First-principles data

formula, symmetry, case, method, remark, top zone-centre optical mode [cm⁻¹]
Ba₃MgO, Pm-3m, -, AM05, without LO-TO splitting, 147
CNb₂Zn, P6₃/mmc, "(10-10) in-plane biaxial strain of +2%, no out-of-plane cell relaxation", DFT (r2SCAN), without LO-TO splitting, 637
NaBaSb, F-43m, -, DFT (PBEsol), without LO-TO splitting, 129
Ru2RhAl3, Cmmm, on the lattice of Ru2NiAl3, hybrid DFT (HSE06), without LO-TO splitting, 373
AuCoSn, I4/mmm, -, DFT (r2SCAN), without LO-TO splitting, 220
Al₅As₂Sb₃, Cm, -, DFT (r2SCAN), without LO-TO splitting, 347
CdHg₃Te₄, R3m, -, DFT (PBEsol), without LO-TO splitting, 147
Au₂Cd₂La, I4/mmm, -, PET-OMat-S (machine-learned potential), without LO-TO splitting, 134
HfV₄, C2/m, lattice parameters set to HfNb₄ values, MACE-MPA-0 (machine-learned potential), without LO-TO splitting, 190
GaLaPd₂, R-3m, lattice parameters set to LaNi₂Ga values, MACE-MPA-0 (machine-learned potential), without LO-TO splitting, 252
Cd₃Hg₂Se₅, R3m, -, Stillinger-Weber (force field), without LO-TO splitting, 254
InNSc₂Y, P4/mmm, +1.5% uniaxial deformation along [110], DFT (r2SCAN), without LO-TO splitting, 475